PBEsol predicts that the (100) surface of Cd4ZnS5 in Imm2 (4.0 Å film) has a surface energy of 0.36 J/m².

HSE06 gives the (001) surface of ZrCoSi in Pnma (14.1 Å film) (remark: doubtful: it includes the strain energy of another functional's geometry) a surface energy of 2.77 J/m².

optB86b-vdW predicts that Mg5Rh4Ga2(001) surface in P-1, no. 2 (7.5 Å film) (remark: doubtful: it includes the strain energy of another functional's geometry) has a surface energy of 1.77 J/m².

MACE-MPA-0 (machine-learned potential) predicts that Y3Au4Ga2(010) surface in C2/m, no. 12 (6.8 Å film) has a surface energy of 1.08 J/m².

r2SCAN predicts that the (010) surface of InAl4As3Sb2 in Imm2 (8.4 Å film) has a surface energy of 0.68 J/m².

PET-MAD-S 1.6 (machine-learned potential) gives the (100) surface of Ru5Ir4 in I4/mmm (8.0 Å film) a surface energy of 3.08 J/m².

PBEsol gives Nb8In(100) surface in I4/mmm, no. 139 (9.8 Å film) a surface energy of 2.72 J/m².

SevenNet-0 (machine-learned potential) gives the (100) surface of EuGa4 in I4/mmm (6.5 Å film) a surface energy of 0.56 J/m².

LDA gives Sc4BBi2(001) surface in I4/mmm, no. 139 (15.0 Å film) (remark: doubtful: it includes the strain energy of another functional's geometry) a surface energy of 0.67 J/m².

r2SCAN gives In2STe2(100) surface in Imm2, no. 44 (8.7 Å film) a surface energy of 0.32 J/m².

r2SCAN predicts that ordered In0.25Al0.75Sb(11-20) surface in R3m, no. 160 (4.4 Å film) has a surface energy of 0.48 J/m².

PET-OMAD-S (machine-learned potential) gives Ti2MoCu(110) surface in Fm-3m, no. 225 (6.5 Å film) a surface energy of 2.18 J/m².